Calculated properties

Crystal, Space group, Theory, Result
Co3CrZr2, R-3m, r2SCAN, interband ε2 at 3 eV 17; interband ε2 at 5 eV 9.2
Sn2Rh4Sc, R-3m, r2SCAN, interband ε2 at 0.5 eV 53; interband ε2 at 0.75 eV 40; interband ε2 at 1 eV 37; interband ε2 at 1.25 eV 27; interband ε2 at 1.5 eV 24; interband ε2 at 2 eV 16
CoFe7N2, Fm-3m, r2SCAN, interband ε2 at 3 eV 13; interband ε2 at 5 eV 7.2
Mo2WTa3, P4/mmm, r2SCAN, interband ε2 at 3 eV 18; interband ε2 at 5 eV 19
SnAl4Ag15, P4/mmm, r2SCAN, interband ε2 at 3 eV 7.4; interband ε2 at 5 eV 4.4
Pd12Sc3Sb, P4/mmm, r2SCAN, interband ε2 at 0.5 eV 45; interband ε2 at 0.75 eV 37; interband ε2 at 1 eV 29; interband ε2 at 1.25 eV 25; interband ε2 at 1.5 eV 23; interband ε2 at 2 eV 25
In2CuRh4Fe, P4/mmm, r2SCAN, interband ε2 at 3 eV 14; interband ε2 at 5 eV 6.8
Hf2N, R-3m, r2SCAN, interband ε2 at 3 eV 10; interband ε2 at 5 eV 5.2
Ir3NiCa2, R-3m, r2SCAN, interband ε2 at 3 eV 11; interband ε2 at 5 eV 5.5
ScAu5, C2/m, r2SCAN, interband ε2 at 0.5 eV 69; interband ε2 at 0.75 eV 54; interband ε2 at 1 eV 38; interband ε2 at 1.25 eV 23; interband ε2 at 1.5 eV 16; interband ε2 at 2 eV 13
IrZrLa2P2O2, P-4m2, r2SCAN, interband ε2 at 3 eV 6.5; interband ε2 at 5 eV 7.6
Cr4Zr2Si5, Ibam, r2SCAN, interband ε2 at 3 eV 15; interband ε2 at 5 eV 12
PdN2Se, Cmcm, r2SCAN+rVV10, interband ε2 at 0.5 eV 0.04; interband ε2 at 0.75 eV 0.38; interband ε2 at 1 eV 3.8; interband ε2 at 1.25 eV 6.4; interband ε2 at 1.5 eV 6.5; interband ε2 at 2 eV 5.3
SrMg2GaGe, I4mm, r2SCAN, interband ε2 at 0.5 eV 9.7; interband ε2 at 0.75 eV 4.7; interband ε2 at 1 eV 8.0; interband ε2 at 1.25 eV 17; interband ε2 at 1.5 eV 25; interband ε2 at 2 eV 20
SnAg3Y2S6, C2/m, r2SCAN, interband ε2 at 0.5 eV 0.00; interband ε2 at 0.75 eV 0.31; interband ε2 at 1 eV 0.99; interband ε2 at 1.25 eV 3.1; interband ε2 at 1.5 eV 4.6; interband ε2 at 2 eV 3.5
Ga10RhLa2, I4/mmm, r2SCAN, interband ε2 at 3 eV 17; interband ε2 at 5 eV 8.3